DFT results

LDA gives Ni₂RhTa (I4/mmm) (remark: doubtful: the average over energy may be far from the value at the Fermi level itself, and can even change the other way) a density of states N(E) averaged over approximately E_F ± 0.2 eV of 0.746 states/eV per atom. HSE06+D3(BJ) gives Se4I4Br3Cl (P1) an average electron effective mass of 1.17 m0. r²SCAN predicts that SnOsBe (I4mm) has a theoretical density of 12.19 g/cm^3, a mean distance to the closest neighbouring atom of 2.483 Å, a unit-cell parameter a of 3.142 Å, a unit-cell edge length c of 8.774 Å and an average distance from the Sn site to its 10 nearest neighbors of 2.783 Å. PET-OMat-S (machine-learned potential) gives VRu₂Ta₂N₅ (P6̄m2) a volume per atom of 10.3 Å³ per atom. r²SCAN+SOC predicts that In₃AgAs₂Se₂ (P4̄m2) has a volume per atom of 28.3 Å³ per atom. r²SCAN gives Ag₂SiSe₃ (P2₁/c) (-1.2% uniaxial strain along [010]) a strain energy E_s of 0.439 meV atom⁻¹ and a stress along the uniaxial loading direction (positive for tension) of -0.486 GPa. vdW-DF2 predicts that Sn₃Cd₂O₈ (C2/m) (remark: doubtful) has a hole conductivity effective mass (directional harmonic mean) of 2.016 m0. SevenNet-l3i5 (machine-learned potential) predicts that ordered CaSn₀.₅Ge₀.₅Te₂ (P2/m) has an E_form of -0.85 eV/atom. Experiment gives K2O (cubic, Fm-3m) a formation enthalpy of -363 kJ/mol. optB88-vdW predicts that K₂O (Pnma) has an E_form of -1.39 eV/atom. GGA-PBEsol predicts that Sc₄CdC₂S (P6̄m2) has an electron-phonon resistivity at 300 K of 92.8 micro-ohm cm. r²SCAN+D3(BJ) gives BiSeBr (P6₃mc) a volume per atom of 31.7 Å³ per atom. HSE gives Fe₂Sb (P4/nmm) a volume per atom of 16.8 Å³ per atom. HSE06+D3 gives PbGa₂Br₆ (R3) (-1.5% biaxial strain in the (0001) plane) a strain perpendicular to the (0001) plane of 0.373 %. GGA-PBEsol predicts that ordered Ga₀.₅Al₀.₅N (R3̄m) (at 4.5 GPa) has a lowest ω_opt(Γ) (< 0 if imaginary) of 205.1 cm-1. r²SCAN predicts that AlCuNiZr (F4̄3m) (-0.75% biaxial strain in the (001) plane) has a theoretical density of 6.941 g/cm^3, a mean distance to the closest neighbouring atom of 2.654 Å, a smallest first-neighbour distance of copper of 2.654 Å, a longest Cu bond length in the first coordination shell of 2.654 Å and a strain perpendicular to the (001) plane of 0.960 %. PET-OMat-S (machine-learned potential) gives Al₃PdY₃Si₂ (P6̄2m) an E_form of -0.83 eV/atom. r²SCAN+D3(BJ) gives Zr2SnS2Se4 (P3m1) (+2.4% uniaxial strain along [11-20], other dimensions held) a mean distance to the closest neighbouring atom of 2.636 Å, a smallest first-neighbour distance of sulfur of 2.565 Å and a longest S bond length in the first coordination shell of 2.629 Å. GGA-PBEsol gives In2AlNAs2 (P3m1) an E_form of -0.16 eV/atom. r²SCAN+SOC gives Mg₄CsPAs₂ (P4/mmm) (-2% biaxial strain in the (100) plane) a volume per atom of 25.5 Å³ per atom. MACE-MPA-0 (machine-learned potential) predicts that VRu2 (Immm) has a volume per atom of 13.8 Å³ per atom. AM05 gives Sc₃GeTe₂ (P3̄m1) an E_form of -1.08 eV/atom. HSEsol predicts that V₂WTaS₈ (Pmm2) (+1.6% biaxial strain in the (010) plane) has a calculated E_gap of 0.00 eV. PET-OMAD-S (machine-learned potential) gives Ge₃C (P3̄m1) (on the lattice of Si3C) a lowest ω_opt(Γ) (< 0 if imaginary) of 41.45 cm-1. MACE-MPA-0 (machine-learned potential) gives CoCaLiH₆ (F4̄3m) a longitudinal acoustic velocity (polycrystalline average) of 6.149 km s⁻¹, a transverse acoustic velocity v_T in polycrystalline form of 3.477 km s⁻¹ and a Debye temperature (elastic) of 559.5 K. HSE gives Al2PSb (Pmc21) a calculated minimum direct band gap of 1.476 eV. GGA-PBEsol gives V5W4 (P-3m1) a lowest ω_opt(Γ) (< 0 if imaginary) of 112.1 cm-1, a phonon resistivity ρ_ph perpendicular to c at T = 300 K of 9.814 micro-ohm cm, a c-axis electron-phonon resistivity at 300 K of 11.12 micro-ohm cm, an electron-phonon coupling constant λ of 0.507 and an electronic MFP λ_e (T = 300 K) of 6.885 nm. SevenNet-0 (machine-learned potential) predicts that InBaGe (Pnma) has an E_form of -0.56 eV/atom. HSE predicts that AuHfTi (P4/nmm) has a density of states N(E) averaged over approximately E_F ± 0.2 eV of 0.578 states/eV per atom. PET-OMat-S (machine-learned potential) predicts that Li3Y6Al2In (Immm) has an incompressibility of 47 GPa. TM predicts that B3 BeTe (+0.5% biaxial strain in the (111) plane) has a volume per atom of 22.2 Å³ per atom. HISS predicts that ZnSr₂O₂ClBr (I4mm) has a calculated E_gap of 4.01 eV. r²SCAN predicts that ordered LiIn₀.₅Ga₀.₅Te₂ (I4̄2m) (remark: without LO-TO splitting) has a maximum zone-center phonon frequency (no LO-TO splitting) of 326 cm-1.